Computed values

| compound | theory | remark | electron barrier [eV] | hole barrier [eV] |
|---|---|---|---|---|
| P-3m1 HfTe2(0001) on P63mc CdBr2(0001) [4H polytype] | r2SCAN+rVV10 with HSE06 band edges | this method failed a lab check: a barrier's change between two metals on one substrate | 0.888 | 3.00 |
| ScSi/CdS(0001) contact | r2SCAN with HSE06 band edges | this method failed a lab check: a barrier's change between two contacts on one III–V crystal; this method failed a lab check: a barrier's change between two nitrides or other such compounds on Si or Ge | -0.643 | 2.81 |